| Formula | Functional | d_min(Hf–Si), adsorbate Hf to surface Si [Å] | Shortest hafnium-hafnium bond from adsorbate to surface [Å] | d_min(Br–Hf), adsorbate Br to surface Hf [Å] | Maximum Hf-Br bond length within the adsorbate [Å] |
|---|---|---|---|---|---|
| HfBr3 adsorbed on Si-terminated HfSi(210) (axes b < c < a) | rev-vdW-DF2 | 2.63 | 3.32 | 2.78 | 2.61 |